According to r²SCAN with a full core hole, an O atom (neighbours Ga at 1.87 Å (which has 5 O), Ga at 1.91 Å (5 O), In at 2.25 Å (6 O)) in amorphous In-Ga mixed oxide with a molar In-to-Ga ratio of 1:1 (defect-free, quenched sample 6, 1 eV broadening, energy scale calibrated to ZnO's measured peak) (remark: such values missed their lab check; a learned potential made the glass) has an onset energy of the oxygen K-edge NEXAFS spectrum at the 0.25 Mb level of 531.95 eV, a normalized first moment of the O K-edge XAS spectrum over 528–548 eV of 538.89 eV, an energy position of peak 1 of 4 in the O K-edge X-ray absorption near-edge structure of 534.4 eV, an energy of the 2nd of 4 peaks in the O K-edge XANES of 538.1 eV, an energy position of peak 3 of 4 in the O K-edge absorption spectrum of 539.9 eV and a photon energy of the 4th of 4 absorption maxima at the oxygen K edge of 545.1 eV.
At the DFT-r2SCAN level, diffusion of the pair of substitutional Ru and a vacancy on Si sites along the (112)[1-10] symmetric tilt grain boundary in C11b WSi2 (remark: not checked against measurements) shows a defect segregation energy with respect to bulk WSi2 (negative = bound) of -2.63 eV.
According to r²SCAN molecular dynamics, a recoiling P atom in GaP (space group F-43m) (bonded to 4 Ga, 144-atom cell at 0 K, kicked along [0.17 -1 0.01], 48° from pointing at a bonded neighbour, on a line that passes 1.6 Å from the Ga atom 4.2 Å ahead, one trajectory after a recoil of 17.2 eV) has a PE at 435.99 fs, referenced to the perfect lattice of 12.15 eV.
At the LAK on r²SCAN geometries level, an O atom (bonded to 3 In and 1 Ga; 3.73 Å from the defect) at an O vacancy with one H 4.0 Å away (charge -1; as H on metal; the missing O was bonded to 2 In and 2 Zn; the metals nearest to the vacant site are Ga at 1.6 Å, In at 1.6 Å, Zn at 2.1 Å, Ga at 3.2 Å and Zn at 3.4 Å) in amorphous In-Ga-Zn oxide (In:Ga:Zn = 3:1:1) (remark: such values missed their lab check; a learned potential made the glass; it may ionize in a larger cell; metals trap two of the electrons, and in HSE06 such forms are almost never as stable as charge +1) shows a C_Q(¹⁷O) of 3.15 MHz.
According to DFT-r2SCAN, an interstitial H atom near the interface of a Si3N4 layer on Si(001) (1.5 Å into the amorphous Si3N4 from interface 2, bonded to 1 N at charge +1, bonded to 1 Si at charge -1, Fermi level at the VBM of Si, against H2 molecules) (remark: one site in one model; the H stays a proton, with its electrons on the stack's own atoms; not checked against measurements) has a formation energy for a defect charge of 0 of 0.73 eV.
At the DFT-HSE06 level, the Si DB (back-bond neighbors: 1 Ge, 1 O, 1 Si) near the SiO2/strained Si0.5Ge0.5(001) interface (in-plane lattice constant of Si) (0.7 Å into the Si0.5Ge0.5 from interface 2, total charge 0, reaction: Si• + HF → Si-F + H) (remark: one path at one site in one model; the released atom ends up bonded, not free; an end point may not be fully relaxed; the path dips below its start; not checked against measurements) shows an energy of the reaction-path starting point relative to the neutral dangling bond and HF at infinite separation of 0.46 eV.
At the LAK on r²SCAN geometries level, an O atom (bonded to 2 Ga and 1 Zn; 2.47 Å from the defect) at an O vacancy holding one H (charge -1; as H on metal; the missing O was bonded to 3 Ga; nearest metals Ga at 1.7 Å, Ga at 1.8 Å, Ga at 2.2 Å, Zn at 2.9 Å and Ga at 3.1 Å) in amorphous Ga-Zn mixed oxide with a molar Ga-to-Zn ratio of 2:1 (remark: such values missed their lab check; a learned potential made the glass; metals trap two of the electrons) shows a C_Q(¹⁷O) of 4.49 MHz.
At the G0W0@ωB97X-D3(BJ)//ωB97X-D3(BJ) level, gaseous MoBr2(CO)2 (name: dibromodicarbonylmolybdenum) (remark: not checked against measurements) shows an IE of occupied level 13, numbered from the top with degenerate levels merged of 16.2 eV, an IE of occupied level 14, numbered from the top with degenerate levels merged of 16.7 eV, an IE of occupied level 15, numbered from the top with degenerate levels merged of 19.4 eV, an IE of occupied level 16, numbered from the top with degenerate levels merged of 19.7 eV, an IE of occupied level 17, numbered from the top with degenerate levels merged of 23.8 eV and an IE of occupied level 18, numbered from the top with degenerate levels merged of 35.4 eV.
According to ωB97M-V/C-PCM//B3LYP-D4 with no outer waters and a literature proton hydration energy, the reaction [WO2(C2H3O2)(OH)(H2O)2](aq) ⇌ [WO2(C2H3O2)(OH)2(H2O)]⁻(aq) + H⁺(aq) (ligand, in any protonation state: acetate) (remark: the same calculation in ωB97M-V/SMD missed its lab check) has a pKa value at 25 °C of -1.8.
At the DFT-HSE06 level, La at the Zr position (La_Zr) in monoclinic ZrO2 (charge +2, spin 3/2, about C1 symmetry, nucleus: O with 3 Zr at 2.09 to 2.27 Å and 1 O at 2.31 Å, 8.04 Å from the atom with the most spin) (remark: a lower, rearranged state exists) shows a smallest-magnitude principal value of the ¹⁷O hyperfine tensor of 3.84 MHz, an oxygen-17 hyperfine interaction tensor eigenvalue with the middle absolute value of 4.33 MHz, an oxygen-17 hyperfine interaction tensor eigenvalue farthest from zero of -63.2 MHz and a core correction A_1c to the ¹⁷O Fermi-contact hyperfine coupling of 19.4 MHz.
At the HISS level, In at the Hf position (In_Hf) in o-HfO2 (space group #29) (net spin 0 μB at charge -1 and 1 μB at charge -2) (remark: one charge is never the lowest (negative U)) shows a ΔQ in the one-dimensional configuration coordinate diagram (-1/-2) of 2.42 amu^½ Å and a largest atomic displacement between the -1 and -2 charge states of 0.29 angstrom.
At the DFT-HSE06 level, interstitial H (charge 0; as H on metal; nearest metals Zn at 1.9 Å, Ga at 2.7 Å, Ga at 3.0 Å, Ga at 3.2 Å and Zn at 3.4 Å) in a-InGaZnO (In:Ga:Zn = 1:2:1) (remark: not checked against measurements; a learned potential made the glass; the structure isn't a minimum in HSE06) shows an energy above the mean of the adjacent charge states, positive if this form is never stable, only the hydride counted at -1 of 2.08 eV.
According to binary-encounter-Bethe (BEB) theory on G0W0 levels//ωB97X-D3(BJ), gaseous IF7 (name: iodine heptafluoride) (remark: not checked against measurements) has a total cross section for ionization by electron impact at 200 eV of 10.7 Å², a total cross section for ionization by electron impact at 500 eV of 7.18 Å² and a total cross section for ionization by electron impact at 1000 eV of 4.60 Å².
At the r²SCAN ΔSCF on r²SCAN+rVV10 geometries level, an O atom (bonded to C, and to Ru of the surface; accepting an H bond from O) of intact adsorbed 2,2,6,6-tetramethyl-3,5-heptanedione (enol) on adsorbate-free Ru(0001) (coverage 0.63 per nm²) (remark: its lab check passed, but had no case like this) shows an O 1s binding energy (referenced to the Fermi level, calibrated to one measured line) of 530.51 eV.
According to DFT-r2SCAN, Pt interstitial in a-Cu50Zr50 (relaxed from the largest voids, mean over sites) (remark: this method missed its lab check; a learned potential made the glass; other atoms move most in some hops; single hops understate the barrier to diffusion) has a minimum migration energy for one hop of 0.96 eV.
According to r²SCAN+rVV10, a regular Si-O bond near the interface of amorphous Al2O3 on amorphous SiO2 (0.4 Å into the amorphous Al2O3 from interface 1, total charge 0, reaction: among the atoms of Si-O + a free H atom, a step that breaks Al-O, Al-O and Al-O and forms Al-O and O-H) (remark: one path at one site in one model; a more direct path may be much lower; not checked against measurements) has an energy of the TS with respect to the neutral site alone and an isolated hydrogen atom of 1.41 eV.
At the HSE06 ΔSCF on r²SCAN geometries level, an In atom (with a share of the trapped electrons; neighbours O at 2.09, 2.11 and 2.15 Å; nearest metal In at 2.85 Å; 3.78 Å from the defect) at interstitial H (charge -1; as a hydroxyl; nearest metals Ga at 2.4 Å, In at 2.7 Å, In at 2.7 Å, In at 2.9 Å and In at 3.1 Å) in a-InGaZnO (In:Ga:Zn = 4:1:1) (remark: not checked against measurements; a learned potential made the glass; metals trap two of the electrons, and in HSE06 such forms are almost never as stable as charge +1; includes a lasting rearrangement of the glass; without the cell's charged background, about 0.2 eV higher per unit of positive charge) shows a ΔE_B(In 3d) with respect to the pristine-film In average of 0.53 eV.
At the ωB97M-V/C-PCM//B3LYP-D4 level, Si–O bond cleavage in Si(OH)3-OSiH3 (a cluster model of SiO2) by H3PO4 together with H3O⁺ in aqueous solution (3 further explicit waters, etchant at 1 mol/L, its parts already together, associative path) (remark: this method missed its lab check) shows a ΔG_PC relative to isolated reactants (T = 25 °C) of 41.5 kJ/mol.
At the HISS level, Sn on Si's site near the interface of pseudomorphic Si0.75Ge0.25 on Si(001) (2.1 Å into the Si0.75Ge0.25 from interface 1, at a site bonded to 4 Si) (remark: one site in one model; shallow levels aren't counted) shows a defect charge q stable over the whole Si0.75Ge0.25 bandgap of 0.00 e.
According to DFT-r2SCAN, an O atom (bonded to 1 Ga and 3 Zn; 3.29 Å from the defect) at an O vacancy holding one H (charge -1; as H on metal; the missing O was bonded to 1 Ga and 3 Zn; nearest metals Zn at 1.9 Å, Zn at 2.0 Å, Ga at 2.1 Å, Zn at 2.7 Å and Ga at 2.8 Å) in a-InGaZnO (In:Ga:Zn = 1:3:6) (remark: such values missed their lab check; a learned potential made the glass; metals trap two of the electrons, and in HSE06 such forms are almost never as stable as charge +1) has a C_Q(¹⁷O) of 2.38 MHz and an electric-field-gradient (EFG) asymmetry η of 0.80.
At the HSE06 ΔSCF level, a Si atom (bonded to 2 O at 1.62 to 1.68 Å, 1 C at 1.94 Å and 1 Si at 2.43 Å; 1.3 Å from the defect's centre; 0.6 Å into the amorphous SiO2 from the interface) at an O vacancy (charge 0; 0.6 Å into the amorphous SiO2 from the interface) in a stack of SiO2/4H-SiC(11-20) interface (remark: atoms' shifts narrowly missed their lab check; one small model of the interface; the frozen core made Si's shifts 12% too large in test molecules) shows a Si 2p core-level shift relative to the same atom in the defect-free structure of -0.63 eV.
At the transition-state theory on HSE06//r²SCAN+rVV10 with r²SCAN+rVV10's prefactor level, a single Mn atom adsorbed on monolayer 1T-ZrS2 (remark: the same calculation in r2SCAN+rVV10 missed its lab check on barriers; the program warned about an electronic state; may depend on the cell and k-mesh) shows a per-path rate constant for hopping in the lowest-barrier direction at 25 °C of 370 s⁻¹, a per-path rate constant for hopping in the lowest-barrier direction at 100 °C of 39000 s⁻¹, a per-path rate constant for hopping in the lowest-barrier direction at 250 °C of 7.7e+06 s⁻¹ and a per-path rate constant for hopping in the lowest-barrier direction at 400 °C of 1.5e+08 s⁻¹.
According to r²SCAN+rVV10, a Bi monomer on Cu(100) has an adatom–Cu bond length (shortest) at the lowest-barrier diffusion transition state of 2.50 angstrom, an adatom height at the transition state of the easiest hop, relative to the clean surface's outermost atom of 2.03 angstrom, a net atomic charge from Bader analysis at the saddle of the easiest hop of 0.09 e and an absolute value of the Hirshfeld-projected spin moment on the adatom, easiest-hop TS of 0.00 μB.
According to DD-RSH-CAM, an interstitial C atom (C_i) in ordered AlSb0.125As0.875 (space group #216) (an ordered alloy) (remark: a lower state may be missing; this method missed its lab check on levels) has a PL band width W(300 K) for electron capture by the +1 state of 0.35 eV.